DFT results

When S4Sc2Zn thiospinel is calculated with GGA-PBE, the lattice constant a is 10.54 Å. Experiment gives it a = 10.483 Å (spinel).